Formula; Space group; System; Theory; Remark; Magnetic moment [μB/atom]
FeRh2In; R-3m, no. 166; +2% biaxial strain in the (0001) plane, other dimensions held; r2SCAN; not the ground state; 0.00
CrCo3; Pm-3m, no. 221; on the lattice of CrPd3; HSE06; -; 1.46